Computed values

We ran SevenNet-0 (machine-learned potential) on Ba$_{2}$AlBiO$_{6}$ (barium aluminum bismuth oxide) (No. 225) (remark: without LO-TO splitting) and found that its maximum zone-center phonon frequency (no LO-TO splitting) is 565 1/cm.